CaPb2SnTe4 in P2/m, #10
functional: optPBE-vdW
elastic Debye temperature: 189.9 K

CuAl2AsS2 in I-4m2
functional: PBEsol
elastic Debye temperature: 388.0 K

ZnSnSSe in P2/m, #10
functional: PET-OMAD-S (machine-learned potential)
elastic Debye temperature: 232.0 K

RhCu2Al4 in Cmmm, #65
functional: r2SCAN
elastic Debye temperature: 545.5 K

Co2PdPt5 in I4/mmm
functional: PET-OMat-S (machine-learned potential)
elastic Debye temperature: 292.9 K

LiCaP in P63/mmc
functional: PBEsol+D3
elastic Debye temperature: 557.0 K

Cs2SnCl5I in I4mm, #107
functional: PBEsol
elastic Debye temperature: 128.0 K

TiZrInGa in P4mm, #99
functional: PBEsol
elastic Debye temperature: 359.7 K

GaAl5As5Sb in P3m1
functional: PBEsol
elastic Debye temperature: 347.3 K

HfZrN in P3m1, #156
functional: PBEsol
elastic Debye temperature: 328.8 K

W5Pt in Cmmm, #65
functional: PBEsol
elastic Debye temperature: 279.3 K

YScGe2O7 in C2
functional: PBEsol
elastic Debye temperature: 419.8 K